Calculated properties

rock-salt ZnSe
functional: rev-vdW-DF2
density of electronic states g(E) within roughly 0.2 eV on either side of the Fermi level: 0.376 states/eV per atom
average electron speed at the Fermi level: 4.679 10⁵ m/s
total-energy difference E − E_R-3m: 112.6 meV atom⁻¹

GaP [No. 166], +1.5% shear strain between [11-20] and [1-100]
functional: SevenNet-l3i5 (machine-learned potential)
energy relative to the unstrained structure: 0.432 meV atom⁻¹
shear component of the stress tensor: 0.440 GPa

Cs2MnBr4 [No. 139]
functional: DFT-r2SCAN
remark: not the ground state
B_0: 18 GPa

UAsTe [No. 129]
functional: DFT-r2SCAN
density of electronic states g(E) within roughly 0.2 eV on either side of the Fermi level: 0.968 states/eV per atom
spin polarization around the Fermi energy: 85.08 %
Voigt–Reuss–Hill shear modulus: 39.24 GPa
Hill-averaged Young's modulus: 98.85 GPa
elastic constant C11: 122.6 GPa
elastic constant C12: 48.66 GPa